We ran mBJ on neutral Hᵢ in NaH₆TeO₆F (space group R3) (supercell size: 30 atoms) and found that its M_tot per cell is 1 μ_B and its largest on-site spin moment is 0.218 μ_B.